Computed values

LaRuIrB2 in #119 by rev-vdW-DF2 → density of states within about 0.4 eV of the Fermi level 0.367 states/eV per atom
MgLu3Rh3Cu2 in #38 by PET-OMAD-S (machine-learned potential) → bulk modulus 110 GPa
MgNiSn2(100) slab in #65, 4.6 Å thin film by LDA (remark: doubtful: it includes the strain energy of another functional's geometry) → surface energy 0.93 J/m2
KAlTi2O6 in C2/c by GGA-PBEsol → static dielectric constant 9.8
NiSn2 in #62 by TM → density of states within about 0.4 eV of the Fermi level 0.495 states/eV per atom
MgScPd4Ga2 in #166 by SevenNet-0 (machine-learned potential) → formation energy -0.79 eV/atom
MgV2Cl6 in C2/m by r²SCAN (remark: not the ground state) → largest spin moment on one atom 2.621 μB
Zr2Fe3Si(10-10) slab in #194, 8.5 Å thin film by HSE06 → net magnetic moment 1.11 μB/atom
Nb3Ge2 in P4/mbm by LDA (remark: doubtful: it includes the strain energy of another functional's geometry) → formation energy -0.48 eV/atom
HfZr5N5(100) slab in #12, 9.6 Å thin film by PET-OMat-S (machine-learned potential) → surface energy 2.57 J/m2
CaPt2AlGe in #129, neutral calcium-on-aluminum antisite (CaAl), relative to the pure elements, supercell of 30 atoms by HSE06 (remark: doubtful: it includes the strain energy of another functional's geometry) → formation energy 1.59 eV
Ti2TaCo3 in #123 by GGA-PBEsol → density of states within about 0.4 eV of the Fermi level 1.016 states/eV per atom
pyrochlore calcium pyroniobate by r²SCAN+D3(BJ) → calculated widest gap near the Fermi level 1.977 eV, calculated gap between filled and empty levels 1.977 eV; vs observed: Ca2Nb2O7 (phase not stated): band gap = 4.3 eV (powder)
copper(I) telluride (Cu2Te) in #63 by r²SCAN+D3(BJ) → formation energy 0.05 eV/atom; vs observed: Cu2Te (phase not stated): formation enthalpy = -10 kcal/mol (298 K)
Sr2IrAuIn4 in #38, neutral indium-on-gold antisite (InAu), periodic cell with 32 atoms by vdW-DF3-opt2 → density of states within about 0.4 eV of the Fermi level 0.472 states/eV per atom
double perovskite Ba2CoMoO6, tungsten replacing molybdenum (WMo), 1 in every 4 substituted by MS1 (remark: doubtful: it includes the strain energy of another functional's geometry) → substitution energy -0.72 eV
β-zirconium monosilicide, indium replacing zirconium (InZr), 1 in every 12 substituted by r²SCAN → substitution energy 4.10 eV
BeCN2(100) slab in #119, 5.9 Å thin film by r²SCAN → electron affinity 1.68 eV
Ta4RhSn in #97 by r²SCAN → density of states within about 0.4 eV of the Fermi level 0.795 states/eV per atom
SrAu3Zn2 in #191 by GGA-PBEsol → density of states within about 0.4 eV of the Fermi level 0.408 states/eV per atom, shear modulus (Hill average) 28.30 GPa, Young's modulus (Hill average) 77.19 GPa, elastic constant C11 117.4 GPa, elastic constant C12 67.11 GPa, elastic constant C13 88.77 GPa
Au2Sn in I4/mmm, (001) surface, 12.7 Å film by GGA-PBEsol → work function 4.63 eV
Zr2TiGeO8 in #12, neutral germanium-on-zirconium antisite (GeZr), periodic cell with 36 atoms by HSE06 → mean outward shift of the defect site's first shell of neighbours -0.147 Å, largest shift of a host atom 0.173 Å
Li2TlMnBr6(100) slab in #2, 20.8 Å thin film by HSEsol (remark: doubtful: the cells may differ in a second way, such as a distortion that only some of them made, so their differences needn't come from the stated change) → ionization energy 6.67 eV
CsUO3Br in #11 by GGA-PBEsol (remark: doubtful) → hole mass (harmonic mean over directions) 4.896 m_e